formula  case  method  remark  result
α-quartz SiO2  silicon-site arsenic, q = -1  DFT-r2SCAN  such values missed their lab check  initial-state O 1s core-level binding-energy shift relative to the perfect crystal, averaged over 2 atoms 1.8 Å from the defect center -1.44 eV; initial-state O 1s core-level binding-energy shift relative to the perfect crystal, averaged over 2 atoms 1.9 Å from the defect center -2.48 eV; initial-state chemical shift of the silicon 2p binding energy, referenced to the perfect host, for the atom with the 3rd highest value among 3 distinct kinds located 3.2 Å from the centre of the defect -1.60 eV; Si 2p BE shift vs. defect-free bulk in the initial-state approximation (single atom 3.2 Å from the defect centre, 2nd highest in value of 3 environments at this distance) -1.48 eV; mean initial-state Si 2p core-level shift (ΔBE) from the perfect lattice for 2 atoms in the shell 3.2 Å from the defect center, highest in value of the shell's 3 environments -1.02 eV; initial-state O 1s core-level binding-energy shift relative to the perfect crystal, averaged over 2 atoms 3.4 Å from the defect center -0.66 eV
monoclinic HfO2  interstitial boron, q = +1  DFT-r2SCAN  such values missed their lab check  O 1s binding energy shift relative to defect-free bulk in the initial-state approximation (single atom 3.0 Å from the defect centre) 0.32 eV; O 1s binding energy shift relative to defect-free bulk in the initial-state approximation (single atom 3.1 Å from the defect centre) 0.35 eV; O 1s binding energy shift relative to defect-free bulk in the initial-state approximation (single atom 3.5 Å from the defect centre) 0.51 eV; O 1s binding energy shift relative to defect-free bulk in the initial-state approximation (single atom 4.1 Å from the defect centre) 0.48 eV; O 1s binding energy shift relative to defect-free bulk in the initial-state approximation (single atom 4.4 Å from the defect centre) 0.44 eV